First-principles data

At the r2SCAN meta-GGA level, ordered PbSnSe0.5S0.5Te (P2/m) (remark: doubtful: the cell and its end members may not have kept one structure) shows a formation energy referenced to the P2/m phases of PbSnSeTe and PbSnSTe of 5.816 meV per atom.